First-principles data

Calculations on tetragonal CuO (cupric oxide) in P4$_2$/m with HSE06 yield a calculated E$_g$ (direct) of 2.93 eV. Calculations on orthorhombic AlIrSi in Pnma with r2SCAN yield a formation enthalpy of -0.6 eV atom⁻¹. Calculations on orthorhombic Ni$_2$FeGe$_2$As(001) in Pnma with r2SCAN yield a work function φ of 4.7 eV. Calculations on monoclinic Sc$_2$GeSe$_5$ in P2$_1$/c with r2SCAN+rVV10 yield an average volume per atom of 25 Å³/atom. Calculations on LiInSe2 in R-3m with HSE06 yield a calculated E$_g$ (direct) of 1.87 eV. Measurements on LiInSe2 (Pna21) find a band gap of 2.86 eV. With r2SCAN+rVV10, we obtain for monoclinic Ru$_3$Se$_5$F$_2$ in P2$_1$/c a formation enthalpy of -0.8 eV atom⁻¹. Calculations on trigonal Rh$_3$GaFeCu$_3$O$_9$ in P3m1 with r2SCAN+U+rVV10 yield an average volume per atom of 11 Å³/atom. Calculations on hexagonal GaFeMn in P6$_3$/mmc with r2SCAN yield a total magnetic moment per atom of 2.0 μB per atom. With r2SCAN, we obtain for α-cristobalite germania in P4$_1$2$_1$2 a modulus of elasticity in shear of 26 GPa and a Young's modulus (Y) of 54 GPa. When GeO2 (amorphous, vitreous) is measured, the Young's modulus is 43.3 GPa (298 K). When GeO2 (tetragonal, P42/mnm) is measured, the shear modulus is 150 GPa. With r2SCAN+U, we obtain for triclinic NiSiO$_4$ in P1 a calculated density of 3.45 g/cm³, a formation energy ΔE$_{cp}$ relative to the most competing phases of 17 meV atom⁻¹ and a DOS(E$_F$) of 0.06 per eV per atom. Calculations on monoclinic RuBiO$_3$ in Cc with r2SCAN yield a total magnetic moment per atom of 0.2 μB per atom. Calculations on tetragonal Ga$_8$Si in P4$_2$/n with r2SCAN yield a calculated density of 5.66 g/cm³, a formation energy ΔE$_{cp}$ relative to the most competing phases of 133 meV atom⁻¹, a cohesive energy of the solid of 2.91 eV atom⁻¹ and a DOS(E$_F$) of 0.23 per eV per atom. Calculations on rhombohedral Na$_4$PbTi$_3$C$_8$N$_{16}$ in R-3m with r2SCAN (remark: the magnetic order is undecided) yield a maximum local moment m$_{max}$ of 0.50 Bohr magnetons, a μ$_{0M}$ of 0.06 T, an absolute spin polarisation at the Fermi level of 100 % and an energy advantage of parallel spin alignment over the best alternative arrangement of 0.0 meV per magnetic atom. Calculations on the (0001) surface of Zr6MnRu3Al2O2 in R-3m with PBEsol yield a γ$_{surf}$ of 2.1 J/m². With r2SCAN, we obtain for hexagonal Y$_9$C in P6$_3$/mcm an average volume per atom of 31 Å³/atom. Calculations on monoclinic PdSi$_6$ in C2/m with r2SCAN yield a calculated density of 3.47 g/cm³, a formation energy ΔE$_{cp}$ relative to the most competing phases of 56 meV atom⁻¹, a cohesive energy of the solid of 4.68 eV atom⁻¹ and a DOS(E$_F$) of 0.12 per eV per atom. Calculations on Cu2As2O7 in Fdd2 with r2SCAN+U yield a modulus of elasticity in shear of 39 GPa and a Young's modulus (Y) of 104 GPa. With r2SCAN, we obtain for rhombohedral In$_4$YN$_5$ in R3m a calculated density of 6.60 g/cm³, a formation energy ΔE$_{cp}$ relative to the most competing phases of 45 meV atom⁻¹, a cohesive energy of the solid of 4.19 eV atom⁻¹ and a DOS(E$_F$) of 0.03 per eV per atom. Calculations on orthorhombic SmK$_3$Sb$_2$ in Ibam with HSEsol yield an average volume per atom of 42 Å³/atom. With r2SCAN, we obtain for trigonal CaNF in P-3m1 a calculated density of 2.64 g/cm³, a formation energy ΔE$_{cp}$ relative to the most competing phases of 155 meV atom⁻¹, a cohesive energy of the solid of 4.87 eV atom⁻¹ and a DOS(E$_F$) of 0.59 per eV per atom. With r2SCAN, we obtain for orthorhombic Zn$_{11}$Hf$_3$(011) in Immm a work function φ of 4.4 eV. With r2SCAN, we obtain for monoclinic CsTe$_3$I in P2/c a total magnetic moment per atom of 0.0 μB per atom. With r2SCAN+rVV10, we obtain for triclinic InCu$_5$Te$_4$ in P1 an average volume per atom of 23 Å³/atom. Calculations on monoclinic Mn$_8$Ba$_8$O$_{21}$ in C2 with r2SCAN yield a formation enthalpy of -2.6 eV atom⁻¹. Calculations on tetragonal CuPd$_5$V$_2$ in P4/mmm with r2SCAN yield an average volume per atom of 14 Å³/atom. Calculations on monoclinic Sn$_2$SrSe$_5$ in C2/c with r2SCAN yield a calculated band gap of 1.3 eV. Calculations on orthorhombic Ga$_2$MnSrO$_6$ in Pnma with r2SCAN+U yield a formation enthalpy of -2.3 eV atom⁻¹. Calculations on orthorhombic Ti$_3$B in Pnma with r2SCAN yield a total magnetic moment per atom of 0.0 μB per atom. With r2SCAN, we obtain for hexagonal V$_2$AsSe in P-6m2 a total magnetic moment per atom of 0.0 μB per atom. With r2SCAN+rVV10, we obtain for Ag2Bi2O3 in P-1 an average volume per atom of 17 Å³/atom. With r2SCAN, we obtain for trigonal GaGeO$_3$ in P-31m (spin polarization neglected) a formation enthalpy of -1.8 eV atom⁻¹. Calculations on orthorhombic AlNaTe$_2$ in I222 with r2SCAN yield an average volume per atom of 39 Å³/atom.